- PbRb₂Cl₄ [No. 12]: M05-2X calculated smallest direct gap 6.967 eV
- Al₂Zr₆PN [No. 12]: PET-OMat-S (machine-learned potential) shear modulus (Hill average) 61.68 GPa, Young's modulus (Hill average) 156.6 GPa, Poisson's ratio (Hill average) 0.270, longitudinal speed of sound in a polycrystal 5.895 km/s, transverse speed of sound in a polycrystal 3.312 km/s, elastic Debye temperature 410.6 K
- SrHOI [No. 12]: HSE calculated band gap 4.83 eV
- YHBrI [No. 164]: HSE06+D3(BJ) mean electron mass 0.81 m_e
- NaAg2YCl6 [R3]: DD-PBE0 calculated smallest direct gap 5.236 eV
- Al₄Ru₆SiGe [No. 12], -1% uniaxial strain parallel to [100]: SevenNet-0 (machine-learned potential) volume 13.4 Å³/atom
- Pd₄Ta [No. 87]: GGA-PBEsol energy of formation -0.42 eV/atom
- Ni₃Co₅ [No. 65], +0.75% uniaxial strain parallel to [100]: r²SCAN volume 10.6 Å³/atom